Calculated properties

Within r²SCAN, ordered Ba₂Si₀.₅Ge₀.₅O₄ (space group Pmn2₁) (4 GPa) (remark: without LO-TO splitting) is found to have a highest optical phonon frequency at Γ of 932 cm-1.